Ti12Al2SnPb (P3m1)
functional: r²SCAN
formation energy from the elements: -0.3 eV per atom

cubic Hf-Ir-Cu-Al compound HfIrCuAl (F-43m, No. 216)
functional: r²SCAN-L
remark: doubtful: it includes the strain energy of another functional's geometry
formation energy from the elements: -0.7 eV per atom

tetragonal Ba-Ag-Ga-Al compound Ba2Ag3GaAl4 (P-4m2, No. 115)
functional: rev-vdW-DF2
formation energy from the elements: -0.3 eV per atom

monoclinic titanium nickel tin sulfide (TiNiSnS3) (P2_1/m, No. 11)
functional: DFT-LDA
remark: doubtful: it includes the strain energy of another functional's geometry
formation energy from the elements: -0.9 eV per atom

tetragonal sodium magnesium tin selenide (Na2MgSnSe4) (I-4, No. 82)
functional: HSE
remark: doubtful: it includes the strain energy of another functional's geometry
formation energy from the elements: -1.0 eV per atom

monoclinic nickel copper sulfide (NiCuS4) (C2/c, No. 15), freestanding sheet, 1 layer thick
functional: HSE
remark: doubtful: it includes the strain energy of another functional's geometry
formation energy from the elements: -0.2 eV per atom

In3GaSb2Bi2 (C2)
functional: HSE
remark: doubtful: it includes the strain energy of another functional's geometry
formation energy from the elements: -0.1 eV per atom

hexagonal tungsten molybdenum chromium nitride (WMo2CrN4) (P-6m2, No. 187)
functional: DFT-LDA
remark: doubtful: it includes the strain energy of another functional's geometry
formation energy from the elements: -1.0 eV per atom

orthorhombic Zr-Ir-Al compound ZrIrAl2 (Cmcm, No. 63)
functional: GGA-PBEsol
formation energy from the elements: -0.8 eV per atom

Pd3S2 (R32)
functional: r²SCAN
formation energy from the elements: -0.3 eV per atom

monoclinic magnesium cadmium telluride (MgCdTe2) (Cm, No. 8)
functional: HSE
remark: doubtful: it includes the strain energy of another functional's geometry
formation energy from the elements: -0.8 eV per atom

orthorhombic Ni-Al compound Ni5Al3 (Cmmm, No. 65)
functional: MS-PBEl
remark: doubtful: it includes the strain energy of another functional's geometry
formation energy from the elements: -0.6 eV per atom

triclinic Ag4In4Te7Se (P1, No. 1)
functional: r²SCAN
formation energy from the elements: -0.4 eV per atom

monoclinic Bi2Sb4Se4Te5 (Cm, No. 8), freestanding sheet, 1 layer thick
functional: r²SCAN
remark: doubtful: it includes the strain energy of another functional's geometry
formation energy from the elements: -0.2 eV per atom

monoclinic silver gold oxide (AgAuO3) (Cc, No. 9)
functional: DFT-LDA
remark: doubtful: it includes the strain energy of another functional's geometry
formation energy from the elements: -0.2 eV per atom

monoclinic Cd2Zn4STe5 (Cm, No. 8)
functional: PET-OMat-S (machine-learned potential)
formation energy from the elements: -0.5 eV per atom

monoclinic Ga2Si2O7 (P2_1/c, No. 14)
functional: r²SCAN+D3(BJ)
formation energy from the elements: -2.6 eV per atom

InAl8 (I4/mmm)
functional: HSE
remark: doubtful: it includes the strain energy of another functional's geometry
formation energy from the elements: 0.1 eV per atom

orthorhombic sodium metagallate (NaGaO2) (Pna2_1, No. 33)
functional: HSE
formation energy from the elements: -1.9 eV per atom

hexagonal Mg-Fe-Ga compound Mg2FeGa3 (P6_3/mmc, No. 194)
functional: GGA-PBEsol
formation energy from the elements: -0.2 eV per atom

monoclinic zirconium nickel silicide (Zr2NiSi2) (C2/m, No. 12)
functional: r²SCAN
formation energy from the elements: -1.0 eV per atom

monoclinic SiSTe (P2_1/c, No. 14), freestanding sheet, 1 layer thick
functional: DFT-LDA
remark: doubtful: it includes the strain energy of another functional's geometry
formation energy from the elements: -0.3 eV per atom

orthorhombic Nb4Mo2Si3Ge (Amm2, No. 38)
functional: HSE
formation energy from the elements: -0.6 eV per atom

hexagonal aluminium oxide (Al2O3) (P6_3/mmc, No. 194)
functional: GGA-PBEsol
formation energy from the elements: -3.0 eV per atom
observed: Al2O3 (rhombohedral, R-3c): formation enthalpy -1675.7 kJ/mol (298 K)

MgZr4Zn (P4/mmm)
functional: SevenNet-l3i5 (machine-learned potential)
formation energy from the elements: -0.1 eV per atom

Ta3Nb3Mo2 (R-3m)
functional: HSE
formation energy from the elements: 0.0 eV per atom

hexagonal scandium silver telluride (Sc6AgTe2) (P-62m, No. 189)
functional: r²SCAN
formation energy from the elements: -0.7 eV per atom

monoclinic Ba4Ni4SiGe7 (Cm, No. 8)
functional: GGA-PBEsol
formation energy from the elements: -0.5 eV per atom

Sc6Ge2N (Fm-3m)
functional: HSE
remark: doubtful: it includes the strain energy of another functional's geometry
formation energy from the elements: -0.8 eV per atom

monoclinic strontium silver bismuth selenide (SrAgBiSe3) (P2_1/m, No. 11)
functional: rev-vdW-DF2
remark: doubtful: it includes the strain energy of another functional's geometry
formation energy from the elements: -0.9 eV per atom

orthorhombic Sc3CP (Cmcm, No. 63)
functional: HSE
remark: doubtful: it includes the strain energy of another functional's geometry
formation energy from the elements: -1.0 eV per atom

cubic scandium indium nitride (Sc6In2N) (Fm-3m, No. 225)
functional: DFT-LDA
remark: doubtful: it includes the strain energy of another functional's geometry
formation energy from the elements: -0.9 eV per atom